rhombohedral K2Bi2Ta2WO12 (#148) by HSE06 with spin-orbit coupling -> valence-band-edge valley splitting calculated with HSE06 0.000 meV